Calculated properties

formula	space group	case	method	remark	result
IrCu₂Al₆	P2/m, No. 10	at 4 GPa	GGA-PBEsol	-	DOS near E_F (about ±0.2 eV) 0.320 states/eV per atom
ZrMoN₂	R3̄m, No. 166	-	GGA-PBE	-	DOS near E_F (about ±0.2 eV) 0.550 states/eV per atom; average Fermi velocity 4.741 10⁵ m/s
In₂BSb₃	Imm2, No. 44	[001] axis strained uniaxially by +2.4%	GGA-PBE	-	DOS near E_F (about ±0.2 eV) 0.073 states/eV per atom
B2 TiRh	-	-	r2SCAN+rVV10	-	DOS near E_F (about ±0.2 eV) 1.387 states/eV per atom
CoNiGeSi	Pm, No. 6	[001] axis strained uniaxially by +2%	WC	-	DOS near E_F (about ±0.2 eV) 0.370 states/eV per atom
FeCoPdNi	Pmmm, No. 47	[010] axis strained by +3%, remaining dimensions unchanged	BLYP	-	DOS near E_F (about ±0.2 eV) 0.770 states/eV per atom; DOS spin polarization near E_F -64.52 %; largest local spin magnetic moment μ_spin 2.935 μB
Be	P6₃/mmc, No. 194	at 16 GPa	DFT-LDA	-	DOS near E_F (about ±0.2 eV) 0.054 states/eV per atom; direction-averaged Drude plasma frequency 5.857 eV; basal-plane Drude plasma energy ħω_p 6.271 eV; intraband plasma frequency ω_p (E ∥ c) 4.925 eV; orientationally averaged ρλ figure of merit 18.38 10⁻¹⁶ Ω m²; resistivity–mean free path product in the basal plane 16.35 10⁻¹⁶ Ω m²
Na₂Al₂SiSb	P4mm, No. 99	in the unit cell of Na₂Al₂SiGe	GGA-PBE	doubtful	DOS near E_F (about ±0.2 eV) 0.310 states/eV per atom